DFT results

Calculations on an O atom (bonded to 1 In and 2 Ga; 2.99 Å from the defect) at an O vacancy (charge +2; the missing O was bonded to 1 Ga and 3 Zn; nearest metals Zn at 2.1 Å, Zn at 2.6 Å, Zn at 2.7 Å, Ga at 2.9 Å and In at 3.5 Å) in InGaZnO<sub>4</sub> in the amorphous state with DFT-r2SCAN (remark: such values missed their lab check; a learned potential made the glass) yield a quadrupole coupling C_Q of ¹⁷O of 5.80 MHz and a field-gradient asymmetry η of 0.67.